{"compound": "In8BiAs7 (indium bismuth arsenide)", "space_group": "F-43m, #216", "method": "r²SCAN", "free path beyond which half of the heat is carried at 300 K by the Boltzmann equation in r2SCAN [nm]": 144.3, "share of the heat-carrying phonons' scattering that is by four-phonon collisions at 300 K by the Boltzmann equation in r2SCAN [%]": 14.5}
{"compound": "CaGd2O4 (calcium gadolinium oxide)", "space_group": "Fd-3m, #227", "method": "r²SCAN", "free path beyond which half of the heat is carried at 300 K by the Boltzmann equation in r2SCAN [nm]": 147.0, "share of the heat-carrying phonons' scattering that is by four-phonon collisions at 300 K by the Boltzmann equation in r2SCAN [%]": 4.5}